DFT results

Formula & Space group & Case & Method & Result \\
\hline
matlockite (PbFCl) & P4/nmm & at 6 GPa & DFT (PBEsol) & directionally averaged hole effective mass (harmonic mean) 0.815 mₑ \\
hexagonal WSi2 & #180 & - & DFT (PBE) & E − E(MoSi2-type) 67.35 meV/atom \\
CaCdZn2O4 & #38 & biaxially strained by +1.5% in the (010) plane & DFT (PBEsol) & average volume per atom 14.9 Å³/atom \\
RhCo & #187 & biaxially strained by +1% in the (0001) plane & DFT (PBE) & average volume per atom 13.0 Å³/atom \\